Simulation summary

Bi substituting for Sn (next to 6 Se) in Pb4Sn3S2Se5 (C2) (1 in 6) was studied in DFT (PBEsol) (remark: doubtful), where its substitution energy equals 0.49 eV.
Phosphorus substituting for germanium in GeSi6Sn (P-42m, tetragonal) (1 of 4 replaced) was studied in DFT (PBE), where its substitution energy equals 0.35 eV.